Within r2SCAN meta-GGA, CuScTe4Tl2Zn (R3m, no. 160) (temperature: 600, doping: 19) is found to have a complexity factor at 600 K under 10¹⁹ cm⁻³ electron doping of 2.3, a best-to-worst-axis S²σ ratio at 600 K, at the electron concentration that maximises the best-axis S²σ of 4.3, a complexity factor at 600 K under 10¹⁹ cm⁻³ hole doping of 1.0, a peak σS² along the most favourable axis relative to σS² along the least favourable axis at equal p-type doping (600 K) of 10.7 and a two-signed thermoelectric power at T = 600 K of 0.0 μV/K.
ZnPbP8 (zinc lead phosphide) (P4/nmm, no. 129) (temperature: 600, doping: 19) was studied in r2SCAN meta-GGA, where its complexity factor at 600 K under 10¹⁹ cm⁻³ electron doping equals 1.7, its best-to-worst-axis S²σ ratio at 600 K, at the electron concentration that maximises the best-axis S²σ equals 1.8, its complexity factor at 600 K under 10¹⁹ cm⁻³ hole doping equals 5.4, its peak σS² along the most favourable axis relative to σS² along the least favourable axis at equal p-type doping (600 K) equals 2.0 and its two-signed thermoelectric power at T = 600 K equals -56 μV/K.